Simulation summary

crystal & space group & functional & minimum direct quasiparticle gap within a single spin channel (G_0W_0, HSE06 starting point) [eV] & CBM exchange splitting (G0W0, HSE06 starting point) [eV] & G0W0 quasiparticle band gap with an HSE06 starting point [eV] & valence band edge spin splitting (HSE06+G0W0) [eV] \\
\hline
TlV4O8 & Cm & G₀W₀@HSE06 & 1.30 & 0.38 & 1.25 & 2.05 \\
HfCrF₆ & I4/mmm, tetragonal & G₀W₀@HSE06 & 6.71 & 0.00 & 6.40 & 0.00 \\
GeV₂O₆ & P1̄, triclinic & G₀W₀@HSE06 & 2.66 & 0.55 & 2.25 & 1.50 \\
NiAsO3 & P1 & G₀W₀@HSE06 & 5.68 & 0.00 & 5.43 & 0.00 \\